Simulation summary

Crystal, Symmetry, Case, Method, Remark, Result
FePd2Cu, P4/mmm, -, HISS, -, DOS within ~0.4 eV of E_F 0.235 states/eV per atom; spin polarisation near the Fermi level -29.28 %; maximum site-projected spin moment 3.512 μB
HfTaSe₃Te, "P3m1, no. 156", "substitutional arsenic on the tellurium site, 1/4 substitution", rev-vdW-DF2, -, DOS within ~0.4 eV of E_F 0.360 states/eV per atom
Ti₃MoSi₄, "Cmc2₁, no. 36", "substitutional germanium on the silicon site (site 3 of 3), doped with 6.25% germanium", r2SCAN meta-GGA, -, DOS within ~0.4 eV of E_F 0.553 states/eV per atom
La2Rh4AlGe3, P-4m2, "neutral Al vacancy, 40-atom cell", r2SCAN meta-GGA, -, DOS within ~0.4 eV of E_F 0.593 states/eV per atom
Ti5Nb3C4, Cm, -, DFT (PBEsol), -, DOS within ~0.4 eV of E_F 0.657 states/eV per atom
SnSi₆C₄Ge₃, "P1, no. 1", "substitutional aluminum on the silicon site (site 1 of 6), 1/18 substitution", HSE06 hybrid DFT, -, DOS within ~0.4 eV of E_F 0.085 states/eV per atom
AuCu2Zn, P4/mmm, "neutral Cu-on-Zn antisite, 32-atom cell", DFT-LDA, -, DOS within ~0.4 eV of E_F 0.290 states/eV per atom
La3GaO, P4/mmm, -, r2SCAN meta-GGA, -, DOS within ~0.4 eV of E_F 0.853 states/eV per atom
Y₂PdAuAl₄, "Pm, no. 6", -, DFT (PBEsol), -, DOS within ~0.4 eV of E_F 0.305 states/eV per atom
In3SbSe2, I4/mmm, "neutral In-on-Se antisite, 30-atom cell", r2SCAN meta-GGA, -, DOS within ~0.4 eV of E_F 0.270 states/eV per atom
Zr₂TiVS₈, "P2/m, no. 10", "substitutional chlorine on the sulfur site (site 4 of 4), 1/16 substitution", HSE06+D3(BJ), -, DOS within ~0.4 eV of E_F 0.011 states/eV per atom; total magnetic moment per cell 3 μB; maximum site-projected spin moment 1.784 μB
W₄Rh₅Zn, "P4/mmm, no. 123", "substitutional silver on the rhodium site (site 2 of 3), doped with 20% silver", r2SCAN meta-GGA, -, DOS within ~0.4 eV of E_F 0.557 states/eV per atom
Ca2PtZn3Ga4, P-4m2, "Sr substituting for Ca, 1 in 8", HSE06 hybrid DFT, doubtful, DOS within ~0.4 eV of E_F 0.324 states/eV per atom
Mg4Pt2PdZn, C2/m, -, r2SCAN meta-GGA, -, DOS within ~0.4 eV of E_F 0.319 states/eV per atom
A15 V3Pd, Pm-3n, -, r2SCAN+D3(BJ), -, DOS within ~0.4 eV of E_F 1.244 states/eV per atom
TiCu2Al, Fm-3m, "Ca substituting for Ti, 1 in 8", DFT (PBEsol), -, DOS within ~0.4 eV of E_F 0.378 states/eV per atom